Fe<sub>7</sub>Ni<sub>5</sub> (Pmm2, no. 25)
functional: DFT (PBEsol)
volume: 10.9 Å3/atom

AgZnGaS<sub>3</sub> (Cm, no. 8)
functional: r2SCANh
calculated bandgap: 1.86 eV

alpha-B (R-3m), +0.8% biaxial strain in the (11-20) plane
functional: LMBJ
calculated bandgap: 1.65 eV
experiment: unstrained B (β-B, R-3m): band gap = 1.5 eV

V<sub>5</sub>InC<sub>2</sub> (Immm, no. 71)
functional: hybrid DFT (HSE06)
volume: 11.8 Å3/atom